Simulation summary

[r²SCAN] LuVS4 (I41/amd), -2% uniaxial strain along [110]: calculated smallest valence-to-conduction band gap at the same k-point = 0.907 eV
[GGA-PBEsol] orthorhombic Ti4Hf4CN7 (Amm2), at 20 GPa: V/N = 9.9 Å3/atom
[optB88-vdW] tetragonal SnOS (P4/nmm): V/N = 16.3 Å3/atom
[LAK] orthorhombic InB2As3 (Cmc2_1), at 16 GPa: DOS within ~0.4 eV of EF = 0.186 states/eV per atom
[PET-MAD-S 1.6 (machine-learned potential)] BaSrNiAsO6 (F-43m), +1% uniaxial strain along [001]: elastic strain energy = 0.376 meV/atom, uniaxial tensile stress (negative in compression) = 0.753 GPa
[mBJ] tetragonal NaLaPb2O6 (I-42m), on the lattice of NaLaTi2O6: CBM effective mass = 0.35 m0
[r²SCAN] trigonal TiSiC2 (P3m1): V/N = 11.7 Å3/atom
[MACE-MPA-0 (machine-learned potential)] tetragonal TiMoAgCu2 (I4mm): enthalpy of formation = 0.16 eV/atom
[GGA-PBE] monoclinic Na4AuCuP2 (C2/m): hole conductivity effective mass (directional harmonic mean) = 0.474 m0
[r2SCAN+D4] tetragonal TeBr2 (P4_2/mnm), at 2 GPa: hole conductivity effective mass (directional harmonic mean) = 0.508 m0
[HSE06@PBE] cubic LiBaLaTeO6 (F-43m): calculated energy band gap = 5.68 eV
[MACE-MPA-0 (machine-learned potential)] rhombohedral ordered Ga0.5Al0.5As (R3m), -0.8% biaxial strain in the (0001) plane: elastic strain energy = 1.503 meV/atom, average in-plane stress (tensile positive) = -1.295 GPa